Calculated properties

| formula | system | theory | remark | result |
|---|---|---|---|---|
| HfO2/SiO2 on Si(110) | O vacancy (charge 0; 1.6 Å into the amorphous SiO2 from the SiO2/HfO2 interface nearest the channel's upper face; nearest its centre are Si at 1.4 Å, Si at 1.4 Å and O at 2.1 Å) in a stack | PBEsol on HSE06 geometries | atoms' shifts narrowly missed their lab check; one small model of the interface | initial-state O 1s binding-energy shift caused by the defect (one atom 3.5 Å from the defect's centre) 0.01 eV; initial-state O 1s binding-energy shift caused by the defect (one atom 3.8 Å from the defect's centre) 0.02 eV; initial-state Si 2p binding-energy shift caused by the defect (mean over 2 atoms 3.9 Å from the defect's centre) 0.03 eV |
| bare Mo(110) | bis(acetylacetonato)dioxomolybdenum adsorbed on a full inhibitor layer of bis(dimethylamino)dimethylsilane (bound by SiMe2(NMe2)2 → SiC6H17N2* + ½ H2; 2.0 per nm²), less one molecule per cell,, 1.54 nm² cell, gas at 10 Pa | transition-state theory on optB88-vdW//r²SCAN+rVV10 | not checked against measurements; with estimated vibrations | log10 of the equilibrium fractional coverage by the intact molecule, ignoring reactions (250 °C) 0.0 |
| a free-standing (100) film of 8 cation layers cut from rock salt (Fm-3m) MgO | 2×2 cell, with 5 H2O taken up on each face per 35 Å² cell | r²SCAN+rVV10 | not checked against measurements | change from the bulk in the spacing between cation layers 1 and 2 (counted from the surface, mean of both faces) 2.2 %; change from the bulk in the spacing between cation layers 2 and 3 (counted from the surface, mean of both faces) -0.3 %; change from the bulk in the spacing between cation layers 3 and 4 (counted from the surface, mean of both faces) 0.1 %; change from the bulk in the spacing between cation layers 4 and 5 (counted from the surface, mean of both faces) 0.0 % |
| the gas-phase ion-pair formation e⁻ + BCl(OMe) → BCl⁻ + OCH3⁺ (rearranged) + e⁻ | - | ωB97M-V//ωB97X-D3(BJ) | not checked against measurements | thermochemical threshold energy at 0 K 11.30 eV |
| interstitial H near the interface of pseudomorphic Si0.5Ge0.5 on Si(001) | 6.8 Å into the Si from interface 1, bonded to 2 Si at charge +1, bonded to 1 Si at charge -1 | HSE06 | one site in one model; a metastable level; this method missed its lab check; includes rebonding | vertical level above valence band of Si0.5Ge0.5 (charge -1 to 0) -0.19 eV; relaxation energy after the vertical transition (charge -1 to 0) 0.31 eV; mass-weighted displacement ΔQ between the charge states (0/-1) 5.1 amu^½ Å |
| amorphous oxide with a metal composition of In:Ga:Zn = 1:1:2 | O atom (bonded to 2 Ga and 2 Zn; 3.50 Å from the defect) at interstitial H (charge -1; as a hydroxyl; nearest metals Zn at 2.5 Å, Zn at 2.6 Å, Ga at 2.9 Å, In at 3.4 Å and Ga at 3.5 Å) | r2SCAN | not checked against measurements; a learned potential made the glass; metals trap two of the electrons, and in HSE06 such forms are almost never as stable as charge +1; without the cell's charged background, about 0.2 eV higher per unit of positive charge; with the core hole its sign may differ | initial-state O 1s binding-energy shift (relative to its element's mean in the defect-free film) 1.14 eV; initial-state O 1s binding-energy shift (relative to the same atom without the defect) -0.10 eV |
| bare Pt(111) | one impact of a neutral 4 eV Xe atom, incident at 45° from the normal, on a line that passes 0.94 Å from Pt at the top and 1.90 Å from Pt at the top, slab at 0 K, depths below the host's highest atom, negative above it | r²SCAN molecular dynamics | the total energy wasn't well conserved; one trajectory, not a mean | kinetic energy of the slab (at 1.3 fs) 0.00 eV; kinetic energy of the slab (at 27.2 fs) 0.00 eV; kinetic energy of the slab (at 53.6 fs) 0.00 eV; kinetic energy of the slab (at 80.1 fs) 0.00 eV; kinetic energy of the slab (at 107.3 fs) 0.02 eV; kinetic energy of the slab (at 125.1 fs) 0.15 eV |
| Cu3Au-type VIr3 | - | PBEsol + Boltzmann transport | the same calculation in r2SCAN missed its lab check | phonon-limited resistivity at 295 K 11.1 μΩ cm; phonon-limited resistivity at 373 K 14.4 μΩ cm; phonon-limited resistivity at 673 K 27.4 μΩ cm |